According to LDA, Ti2Nb2WRu3 (space group No. 123) (remark: doubtful: it includes the strain energy of another functional's geometry) has an energy per atom referenced to the P4mm-ordered phase with 17% unlike pairs of 69.46 meV atom⁻¹.